[DFT-r2SCAN] interstitial oxygen in the asymmetric Σ75 52.2° grain boundary (3 -4 0)/(2 -11 10) of body-centred cubic tungsten, MLIP stability rank 83/117 (rank 1 most stable), solute coverage 0.66 atoms/nm²: d_min(O-W) = 1.98 Å, Bader partial charge on the O solute = -1.35 e, Voronoi volume of the O solute = 9.5 Å3